Q: What does harmonic transition-state theory on RPBE//rev-vdW-DF2 give for AlH2(acac)(a) → AlH2(a) + acac(a) on ruthenium(0001) (acac: acetylacetonate)?
A: The 200 °C forward rate constant, log10(k/s⁻¹) is -15.8, the 300 °C forward rate constant, log10(k/s⁻¹) is -10.9, the 400 °C forward rate constant, log10(k/s⁻¹) is -7.5, the log10 of the reverse rate constant in s⁻¹ at 300 °C, per site at unit coverages is 6.6 and the log10 of the reactive uptake coefficient per gas-surface collision at T = 300 °C is -10.6.

Task: estimate the harmonic transition-state theory on optB88-vdW//rev-vdW-DF2 result for the Langmuir–Hinshelwood step HCOOH* + O* → HCOO* + OH* on the (110) surface of Mo precovered with 6.2 O per nm² (simulation cell of 1.12 nm² in the surface plane) (remark: the same calculation in rev-vdW-DF2 missed its lab check on clean surfaces' barriers; the layer rearranges into a higher form than its reference, and a lower one may exist).
Answer: 200 °C forward rate constant per site at unit coverages, log10(k/s⁻¹) 12.3, 300 °C forward rate constant per site at unit coverages, log10(k/s⁻¹) 12.4, 400 °C forward rate constant per site at unit coverages, log10(k/s⁻¹) 12.5 and log10 of the reverse rate constant in s⁻¹ at 300 °C, per site at unit coverages 7.8

Q: What does harmonic transition-state theory on r²SCAN+rVV10//rev-vdW-DF2 give for decomposition of adsorbed CHC to adsorbed CH and adsorbed atomic carbon on the Ir(211) surface (remark: the same calculation in rev-vdW-DF2 missed its lab check on barriers)?
A: The 200 °C forward rate constant, log10(k/s⁻¹) is -0.7, the 300 °C forward rate constant, log10(k/s⁻¹) is 1.8, the 400 °C forward rate constant, log10(k/s⁻¹) is 3.5 and the log10 of the reverse rate constant in s⁻¹ at 300 °C, per site at unit coverages is 3.0.

Q: What does harmonic transition-state theory on optB88-vdW//rev-vdW-DF2 give for the dissociation of adsorbed CH3CH2C(O)CHCHCHCH into adsorbed CH3CHC(O)CHCHCHCH and H on Rh(111) (remark: the same calculation in rev-vdW-DF2 missed its lab check on barriers)?
A: The 200 °C forward rate constant, log10(k/s⁻¹) is 9.4, the 300 °C forward rate constant, log10(k/s⁻¹) is 10.0, the 400 °C forward rate constant, log10(k/s⁻¹) is 10.4 and the log10 of the reverse rate constant in s⁻¹ at 300 °C, per site at unit coverages is 6.4.

Task: estimate the harmonic transition-state theory on RPBE//rev-vdW-DF2 result for the elementary step *HCl + *O → *OH + *Cl on the Ni-terminated (100) surface of δ-phase Ni2Si (b < a < c setting).
Answer: 200 °C forward rate constant per site at unit coverages, log10(k/s⁻¹) 11.1, 300 °C forward rate constant per site at unit coverages, log10(k/s⁻¹) 11.3, 400 °C forward rate constant per site at unit coverages, log10(k/s⁻¹) 11.5 and log10 of the reverse rate constant in s⁻¹ at 300 °C, per site at unit coverages 3.9

Q: What does harmonic transition-state theory on RPBE//rev-vdW-DF2 give for CH3NH2* -> CH2NH2* + H* on PtSi(011) with Si termination, in the b < a < c setting (remark: the barrier may be too low, as DFT didn't follow the whole path; a much lower path may exist)?
A: The 200 °C forward rate constant, log10(k/s⁻¹) is -1.4, the 300 °C forward rate constant, log10(k/s⁻¹) is 1.2, the 400 °C forward rate constant, log10(k/s⁻¹) is 3.1, the log10 of the reverse rate constant in s⁻¹ at 300 °C, per site at unit coverages is 1.2 and the log10 of the reactive uptake coefficient per gas-surface collision at T = 300 °C is -8.4.

Q: What does harmonic transition-state theory on rev-vdW-DF2 give for the MoSi2(10-11) surface reaction SiBrCl2* → SiBrCl* + Cl* (hexagonal crystal structure, Si-terminated slab) (remark: this method missed its lab check on barriers; the surface itself rearranges)?
A: The 200 °C forward rate constant, log10(k/s⁻¹) is 9.7, the 300 °C forward rate constant, log10(k/s⁻¹) is 10.2, the 400 °C forward rate constant, log10(k/s⁻¹) is 10.6 and the log10 of the reverse rate constant in s⁻¹ at 300 °C, per site at unit coverages is 2.7.

Task: estimate the harmonic transition-state theory on optB88-vdW//rev-vdW-DF2 result for CH2CNHCH(ads) → CH2CNHC(ads) + H(ads) on CoSi(100) with mixed Co/Si termination (remark: the same calculation in rev-vdW-DF2 missed its lab check on barriers).
Answer: 200 °C forward rate constant, log10(k/s⁻¹) 3.7, 300 °C forward rate constant, log10(k/s⁻¹) 5.3, 400 °C forward rate constant, log10(k/s⁻¹) 6.5 and log10 of the reverse rate constant in s⁻¹ at 300 °C, per site at unit coverages 10.7

Task: estimate the harmonic transition-state theory on r²SCAN+rVV10//rev-vdW-DF2 result for SiHCl3* → SiHCl2* + Cl* on the Si/Ti-terminated C54-TiSi2(131) surface (lattice parameters a < b < c) (remark: the same calculation in rev-vdW-DF2 missed its lab check on barriers).
Answer: 200 °C forward rate constant, log10(k/s⁻¹) 10.6, 300 °C forward rate constant, log10(k/s⁻¹) 11.0, 400 °C forward rate constant, log10(k/s⁻¹) 11.3, log10 of the reverse rate constant in s⁻¹ at 300 °C, per site at unit coverages -7.5 and log10 of the reactive uptake coefficient per gas-surface collision at T = 300 °C 0.0

Task: estimate the harmonic transition-state theory on optB88-vdW//rev-vdW-DF2 result for the reaction Mo(N(CH3)2)4* → Mo(CH3NCH2)(N(CH3)2)3* + H* on Mo/N-terminated β-Mo2N(001) (remark: the same calculation in rev-vdW-DF2 missed its lab check on barriers).
Answer: 200 °C forward rate constant, log10(k/s⁻¹) 6.8, 300 °C forward rate constant, log10(k/s⁻¹) 7.8, 400 °C forward rate constant, log10(k/s⁻¹) 8.5, log10 of the reverse rate constant in s⁻¹ at 300 °C, per site at unit coverages 2.3 and log10 of the reactive uptake coefficient per gas-surface collision at T = 300 °C 0.0

Task: estimate the harmonic transition-state theory on optB88-vdW//rev-vdW-DF2 result for the dissociation of adsorbed CH2CCHC into adsorbed CHCCHC and H on Ni(111) (remark: the same calculation in rev-vdW-DF2 missed its lab check on barriers).
Answer: 200 °C forward rate constant, log10(k/s⁻¹) 6.7, 300 °C forward rate constant, log10(k/s⁻¹) 7.8, 400 °C forward rate constant, log10(k/s⁻¹) 8.6 and log10 of the reverse rate constant in s⁻¹ at 300 °C, per site at unit coverages 5.6

Q: What does harmonic transition-state theory on RPBE//rev-vdW-DF2 give for the reaction Si(CH3)(CHCH2)* → SiCHCH2* + CH3* on Cu(111)?
A: The 200 °C forward rate constant, log10(k/s⁻¹) is 1.9, the 300 °C forward rate constant, log10(k/s⁻¹) is 3.9, the 400 °C forward rate constant, log10(k/s⁻¹) is 5.3 and the log10 of the reverse rate constant in s⁻¹ at 300 °C, per site at unit coverages is 9.6.